{"compound": "the reaction BH2OH* → BHOH* + H* on Mo(111)", "method": "r²SCAN+rVV10//rev-vdW-DF2", "remark": "not checked against measurements", "reaction energy at infinite separation of the adsorbed species [eV]": -0.29}
{"compound": "loss of one H atom from adsorbed CHCCHCCCH to the Ru(10-11) surface, leaving CHCCCHCC* and H*", "method": "optB88-vdW//rev-vdW-DF2", "remark": "not checked against measurements", "reaction energy at infinite separation of the adsorbed species [eV]": 0.01}